| Formula | Case | Functional | BE(Cu 2p3/2) relative to the Fermi edge with single-line experimental calibration [eV] | Cu 2p3/2 CLS relative to the substrate component [eV] | Initial-state contribution to the Cu 2p3/2 core-level shift relative to the substrate peak [eV] | Relaxation contribution to the Cu 2p3/2 chemical shift with respect to the substrate peak [eV] |
|---|---|---|---|---|---|---|
| Cu(111) (clean surface) | surface Cu atom (bonded to 9 Cu, and to O of the adsorbate; 0.1 Å above the adsorbate-free surface's top heavy atom; one of 2 alike) beside intact adsorbed HCHO, coverage 1.14 × 10¹⁴ cm⁻² | r2SCAN ΔSCF on r2SCAN+rVV10 geometries | 932.43 | -0.38 | -0.38 | 0.00 |